Simulation summary

When orthorhombic Zr3TiN5 (Cmcm, orthorhombic) is calculated with r2SCAN, the V/N is 11.6 Å³/atom.
We ran r2SCAN on trigonal CaMnIrO6 (P-31c, trigonal) and found that its V/N is 12.2 Å³/atom.
When triclinic Ag5TiS4 (P-1, triclinic) is calculated with r2SCAN+rVV10, the V/N is 19.2 Å³/atom.
When trigonal Zn3MoO6 (P3, trigonal) is calculated with r2SCAN, the V/N is 17.4 Å³/atom.
When RhMo2Te4 (P-1) is calculated with r2SCAN+rVV10, the V/N is 27.0 Å³/atom.
When L10 FeAu is calculated with r2SCAN, the V/N is 15.1 Å³/atom.
We ran r2SCAN+rVV10 on InAlNbTe5 (P1) and found that its V/N is 32.5 Å³/atom.
We ran r2SCAN+rVV10 on monoclinic Cu2PSe4F (C2, monoclinic) and found that its V/N is 23.6 Å³/atom.
When hexagonal Mg2Sc2O5 (P6_3/mmc, hexagonal) is calculated with r2SCAN, the V/N is 12.2 Å³/atom.
We ran r2SCAN+rVV10 on rhombohedral Fe2PdS4 (R-3m, rhombohedral) and found that its V/N is 16.2 Å³/atom.
When tetragonal FeCoAu2 (P4/nmm, tetragonal) is calculated with r2SCAN, the V/N is 14.5 Å³/atom.
We ran r2SCAN+U+rVV10 on orthorhombic Zn2Sb2O5 (Pbam, orthorhombic) (NM calculation) and found that its V/N is 14.0 Å³/atom.
We ran PBEsol on Ti2VGa (Cmcm) and found that its V/N is 14.8 Å³/atom.
When TaCrC (Cm) is calculated with r2SCAN, the V/N is 12.7 Å³/atom.
When trigonal MnAu2Sn3 (P3m1, trigonal) is calculated with r2SCAN, the V/N is 24.9 Å³/atom.
We ran r2SCAN on orthorhombic Y3Fe4Si6 (Cmmm, orthorhombic) and found that its V/N is 16.3 Å³/atom.
When Ti2V3P5 (Cmcm) is calculated with r2SCAN+rVV10, the V/N is 14.7 Å³/atom.
We ran r2SCAN+rVV10 on monoclinic Mn5CP2 (C2/m, monoclinic) and found that its V/N is 11.4 Å³/atom.
We ran r2SCAN+rVV10 on Al2ZrS5 (I-4m2) and found that its V/N is 20.2 Å³/atom.
When ZnGeSiO5 (P2/c) is calculated with r2SCAN, the V/N is 14.9 Å³/atom.
When monoclinic ZnPd2SiO5 (P2/c, monoclinic) is calculated with r2SCAN, the V/N is 12.8 Å³/atom.
We ran r2SCAN+U on orthorhombic TiGeMoO6 (Pna2_1, orthorhombic) and found that its V/N is 10.3 Å³/atom.
We ran r2SCAN on trigonal CuZrS2 (P3m1, trigonal) and found that its V/N is 18.1 Å³/atom.
We ran r2SCAN on triclinic Hf2SiO6 (P-1, triclinic) and found that its V/N is 11.9 Å³/atom.